r2SCAN+rVV10 run on w-GaN:In with In at 16.7% of cation sites, (0001)-oriented film at +3% biaxial strain, single Ga40In8N48 special quasirandom structure, lowest unconstrained polarization-switching path found for 48 formula units (remark: not checked against measurements) finished: polarization switching barrier = 100.7 meV per formula unit
r2SCAN+rVV10 run on ZrO2 (polar orthorhombic, No. 29) doped with Mg and W on 6.25% and 6.25% of the cation sites respectively, stress-free, one SQS (Zr28Mg2W2O64), homogeneous switching, polar layers become spacers and spacers become polar (remark: not checked against measurements; the band's highest image may be no saddle; another path to the same state is lower) finished: polarization switching barrier = 71.7 meV per formula unit